DFT results

DFT (r2SCAN) predicts that Ag4Ga5Al in P2/m has an atomic volume of 17.2 Å^3/atom.
r²SCAN+rVV10 gives Ir3AuBi8 in R-3 a mean Bader atomic volume of iridium of 23.4 Å³, a mean Bader atomic volume of gold of 25.7 Å³ and a mean Bader atomic volume of bismuth of 26.0 Å³.
r²SCAN+U+rVV10 predicts that MnInGaBr4 in P21/m, monoclinic has a maximum sphere-projected spin moment of 4.39 Bohr magnetons.
DFT (r2SCAN) predicts that CaCoGa5 in P4/mmm, tetragonal has an E_form of -0.30 eV atom⁻¹.
r²SCAN+rVV10 gives C45H27EuO6 in P1, triclinic a magnetisation μ_0M of 0.087 T and a spin polarisation at the Fermi level of 64 %.
r²SCAN+U predicts that K2CrO3 in C2/c, monoclinic has a T_C of 24 K, a magnetic ordering temperature in the mean-field approximation of 124 K, a Weiss temperature of 124 K, an energy span of the magnon dispersion of 64 meV, a spin-wave stiffness of 13 meV Å² and an exchange stiffness parameter of 0.11 pJ/m.
DFT (r2SCAN) gives Pd8Au2Te in C2/m, monoclinic a plasma energy of 3.98 eV, a v_F,rms of 4.39 ×10⁵ m/s, a resistivity–mean free path product (ρλ) of 14.8 ×10⁻¹⁶ Ω m², a minimum plasma frequency of 3.64 eV, a largest intraband plasma frequency of 4.35 eV and a ρλ product along the best axis of 13.3 ×10⁻¹⁶ Ω m².
DFT (r2SCAN) gives Pd3Be in Cmcm, orthorhombic a G of 39.0 GPa, a Young's modulus (Y) of 109 GPa, a Poisson's ratio (μ) of 0.40, a calculated density of 10.4 g cm⁻³, a bulk modulus (K) of 176 GPa and a universal anisotropy of 1.5.